Simulation summary

Formula, Space group, Method, ε_1 at 633 nm, Absorptive part ε_2 of the complex permittivity for 633 nm light
In3Mg2La2, #63, r2SCAN, -1.3, 27